[RPBE] gallium monoarsenide (F-43m, cubic), in compression along [111], other stresses relaxed (remark: past the first instability in r2SCAN): compressive load per unit instantaneous area at 20% axial shortening = 19.2 GPa, compressive load per unit instantaneous area at 21% axial shortening = 19.1 GPa
[DFT-PBEsol] germanium (Fd-3m, cubic), in compression along [100], other stresses relaxed: compressive load per unit instantaneous area at 0.8% axial shortening = 0.73 GPa, compressive load per unit instantaneous area at 2% axial shortening = 1.77 GPa, compressive load per unit instantaneous area at 4% axial shortening = 3.43 GPa, compressive load per unit instantaneous area at 6% axial shortening = 4.85 GPa, compressive load per unit instantaneous area at 8% axial shortening = 5.97 GPa, compressive load per unit instantaneous area at 10% axial shortening = 6.69 GPa
[DFT-PBEsol] Co (P63/mmc), in compression along [0001], other stresses relaxed: compressive load per unit instantaneous area at 0.8% axial shortening = 3.47 GPa, compressive load per unit instantaneous area at 2% axial shortening = 8.82 GPa, compressive load per unit instantaneous area at 4% axial shortening = 18.3 GPa, compressive load per unit instantaneous area at 6% axial shortening = 28.1 GPa, compressive load per unit instantaneous area at 8% axial shortening = 37.7 GPa, compressive load per unit instantaneous area at 10% axial shortening = 44.7 GPa
[RPBE] Mo (Im-3m), in compression along [110], other stresses relaxed: compressive load per unit instantaneous area at 0.8% axial shortening = 2.25 GPa, compressive load per unit instantaneous area at 2% axial shortening = 5.74 GPa, compressive load per unit instantaneous area at 4% axial shortening = 11.6 GPa, compressive load per unit instantaneous area at 6% axial shortening = 17.6 GPa, compressive load per unit instantaneous area at 8% axial shortening = 23.2 GPa, compressive load per unit instantaneous area at 10% axial shortening = 27.9 GPa
[DFT-PBEsol] LiTaO3 (R3c), LiNbO3-type structure, in compression along [2-1-10], other stresses relaxed: compressive load per unit instantaneous area at 12% axial shortening = 21.7 GPa, compressive load per unit instantaneous area at 14% axial shortening = 23.7 GPa, compressive load per unit instantaneous area at 16% axial shortening = 24.1 GPa, compressive load per unit instantaneous area at 17% axial shortening = 23.6 GPa, compressive load per unit instantaneous area at 18% axial shortening = 21.6 GPa
[DFT-PBEsol] aluminium (Fm-3m, cubic), in compression along [110], other stresses relaxed (remark: past the peak, where the crystal may have given way; past the first instability in r2SCAN): compressive load per unit instantaneous area at 26% axial shortening = 116.0 GPa
[RPBE] CoSi2 (Fm-3m), fluorite-type structure, in compression along [111], other stresses relaxed (remark: past the first instability in r2SCAN): compressive load per unit instantaneous area at 20% axial shortening = 52.2 GPa
[DFT-r2SCAN] hafnium(IV) oxide (P2₁/c, monoclinic), baddeleyite structure, axes a < b < c, β = 100°, in compression along [001], other stresses relaxed: compressive load per unit instantaneous area at 12% axial shortening = 20.1 GPa, compressive load per unit instantaneous area at 14% axial shortening = 21.4 GPa, compressive load per unit instantaneous area at 16% axial shortening = 27.2 GPa, compressive load per unit instantaneous area at 16.5% axial shortening = 29.5 GPa, compressive load per unit instantaneous area at 17% axial shortening = 32.0 GPa, compressive load per unit instantaneous area at 18% axial shortening = 37.5 GPa
[DFT-r2SCAN] tantalum(III) nitride (P-6m2, hexagonal), WC-type structure, in compression along [10-10], other stresses relaxed: compressive load per unit instantaneous area at 0.8% axial shortening = 4.84 GPa, compressive load per unit instantaneous area at 2% axial shortening = 12.6 GPa, compressive load per unit instantaneous area at 4% axial shortening = 26.7 GPa, compressive load per unit instantaneous area at 6% axial shortening = 41.7 GPa, compressive load per unit instantaneous area at 8% axial shortening = 57.2 GPa, compressive load per unit instantaneous area at 10% axial shortening = 72.5 GPa
[RPBE] tungsten silicide (I4/mmm, tetragonal), C11b structure, in compression along [110], other stresses relaxed: compressive load per unit instantaneous area at 0.8% axial shortening = 3.60 GPa, compressive load per unit instantaneous area at 2% axial shortening = 9.32 GPa, compressive load per unit instantaneous area at 4% axial shortening = 19.7 GPa, compressive load per unit instantaneous area at 6% axial shortening = 31.1 GPa, compressive load per unit instantaneous area at 8% axial shortening = 43.3 GPa, compressive load per unit instantaneous area at 10% axial shortening = 56.1 GPa
[RPBE] Ta (Im-3m), in compression along [111], other stresses relaxed (remark: past the first instability in r2SCAN): compressive load per unit instantaneous area at 22% axial shortening = 133.4 GPa, compressive load per unit instantaneous area at 24% axial shortening = 169.5 GPa, compressive load per unit instantaneous area at 26% axial shortening = 212.4 GPa, compressive load per unit instantaneous area at 28% axial shortening = 268.8 GPa, compressive load per unit instantaneous area at 30% axial shortening = 330.4 GPa
[DFT-r2SCAN] Si (Fd-3m), in compression along [111], other stresses relaxed: compressive load per unit instantaneous area at 21% axial shortening = 30.5 GPa, compressive load per unit instantaneous area at 22% axial shortening = 30.2 GPa
[DFT-r2SCAN] LiNbO3 (R3c), LiNbO3-type structure, in compression along [2-1-10], other stresses relaxed: compressive load per unit instantaneous area at 0.8% axial shortening = 1.39 GPa, compressive load per unit instantaneous area at 2% axial shortening = 3.63 GPa, compressive load per unit instantaneous area at 4% axial shortening = 7.41 GPa, compressive load per unit instantaneous area at 6% axial shortening = 11.2 GPa, compressive load per unit instantaneous area at 8% axial shortening = 14.7 GPa, compressive load per unit instantaneous area at 10% axial shortening = 17.8 GPa
[DFT-r2SCAN] C (Fd-3m), in compression along [110], other stresses relaxed: compressive load per unit instantaneous area at 12% axial shortening = 208.6 GPa, compressive load per unit instantaneous area at 14% axial shortening = 258.8 GPa, compressive load per unit instantaneous area at 16% axial shortening = 314.2 GPa, compressive load per unit instantaneous area at 18% axial shortening = 375.6 GPa, compressive load per unit instantaneous area at 20% axial shortening = 436.3 GPa, compressive load per unit instantaneous area at 22% axial shortening = 482.5 GPa
[RPBE] ruthenium monoaluminide (Pm-3m, cubic), in compression along [111], other stresses relaxed: compressive load per unit instantaneous area at 0.8% axial shortening = 2.47 GPa, compressive load per unit instantaneous area at 2% axial shortening = 6.57 GPa, compressive load per unit instantaneous area at 4% axial shortening = 14.6 GPa, compressive load per unit instantaneous area at 6% axial shortening = 24.2 GPa, compressive load per unit instantaneous area at 8% axial shortening = 35.7 GPa, compressive load per unit instantaneous area at 10% axial shortening = 49.1 GPa